Zr$_6$CuO [P-1, #2]
functional: DFT-r2SCAN
lightness (L*): 79
CIE a*: 1
b* value: 1
CIE 1976 a,b chroma: 1

V5W4Rh [P4/mmm]
functional: DFT-r2SCAN
lightness (L*): 80
CIE a*: 4
b* value: 1
CIE 1976 a,b chroma: 5